With HSE06 ΔSCF on r2SCAN geometries, we obtain for Sr_Hf-S_O in baddeleyite-type HfO₂ (charge 0, on the O site with 3 Hf at 2.04 to 2.14 Å, atom: O with 2 Hf at 1.99 to 2.02 Å and 1 Sr at 2.48 Å, 2.5 Å from the defect) (remark: such values missed their lab check) an O 1s XPS chemical shift vs. the equivalent site in the defect-free crystal of -0.76 eV and an O 1s core-level binding energy shift relative to the average over O sites in the perfect crystal of -1.02 eV.